Calculated properties

r2SCAN-D4//ωB97X-D3(BJ) run on gaseous GaH3(SMe2), name: (dimethyl sulfide)trihydridogallium (remark: not checked against measurements; DFT may falsely share the charge between the ion's pieces) finished: AIE (cation is a loosely bound fragment complex) = 8.43 eV
ωB97M-V//ωB97X-D3(BJ) run on gaseous Ga(CF3), name: (trifluoromethyl)gallium (remark: not checked against measurements) finished: IE_ad = 8.52 eV, vertical electron affinity = 0.48 eV, electron affinity E(optimized neutral) − E(optimized anion) = 0.58 eV, vertical photodetachment energy of the anion = 0.63 eV
r2SCAN-D4//ωB97X-D3(BJ) run on gaseous IrCl3, name: iridium trichloride (remark: not checked against measurements; a ground state's spin is unsure) finished: IE_ad = 9.19 eV, electron affinity E(optimized neutral) − E(optimized anion) = 3.10 eV, vertical photodetachment energy of the anion = 3.28 eV
B2GP-PLYP-D3(BJ)//ωB97X-D3(BJ) run on gaseous Rh(NMe2), name: (dimethylamido)rhodium (remark: not checked against measurements; a ground state's spin is unsure) finished: IE_ad = 6.77 eV